Simulation summary

1. C14H14N4O4 (space group P-1), at 2 GPa: GLLB-SC calculated energy gap 3.2 eV
2. Sb6TeO12 (space group R-3): GGA-PBEsol second-order elastic constant C33 135.3 GPa, second-order elastic constant C44 16.02 GPa, ν (Hill average) 0.296, polycrystalline longitudinal sound velocity 2.983 km s⁻¹, transverse elastic wave velocity in the polycrystal 1.604 km s⁻¹, θ_D from elastic constants 213.0 K
3. Ta (space group #225): MACE-MPA-0 (machine-learned potential) relative total energy (Cccm phase taken as zero) 137.2 meV/atom
4. MgZrO₃ (space group #99): rev-vdW-DF2 (remark: doubtful) hole eff. mass (directional harmonic avg.) 1.574 m_e
5. In₄NPSb₂ (space group #156): PET-MAD-S 1.6 (machine-learned potential) mean atomic volume 27 Å³/atom
6. HgSnSTe (space group #11): GGA-PBEsol average DOS within approximately ±0.2 eV of the Fermi level 0.284 states/eV per atom
7. CaAuZn₂Ge (space group #107): OFR2 mean atomic volume 19 Å³/atom
8. Mg₂Cd₃S₄Se (space group #44): HSE06 hybrid DFT mass density 3.938 g/cm^3, mean nearest-neighbour distance 2.507 Å, unit cell dimension a 4.142 Å, b-axis lattice constant 4.149 Å, c lattice constant 29.11 Å, average distance from the Cd site to its 4 nearest neighbors 2.566 Å
9. Hf₂FeIn (space group #123): SG4 average DOS within approximately ±0.2 eV of the Fermi level 0.949 states/eV per atom, G_VRH 32.15 GPa, Hill Young's modulus E_H 88.99 GPa, second-order elastic constant C11 230.8 GPa, second-order elastic constant C12 70.03 GPa, second-order elastic constant C13 97.05 GPa
10. CH₅NSe₂ (space group #7), at 4 GPa: HSE06+D3 calculated energy gap 1.5 eV
11. C₂H₁₂F₆N₆Ti (space group #12), at 2 GPa: r²SCAN+D3(BJ) mean atomic volume 9 Å³/atom
12. Ca₂CuGe₂ (space group #12): GGA-PBEsol mean atomic volume 21 Å³/atom
13. CoPt₂Cu₂ (space group #164): AM05 net spin moment 0.4 μB/atom
14. SrP₃ (space group #12), at 2 GPa: GGA-PBEsol mean atomic volume 20 Å³/atom
15. SnGe2STe2 (space group P-3m1): DFT-LDA average DOS within approximately ±0.2 eV of the Fermi level 0.022 states/eV per atom
16. C₂₀H₈N₂S₄ (space group #4), at 4.5 GPa: rVV10 longest S bond length in the first coordination shell 1.744 Å, relative volume change -15.31 %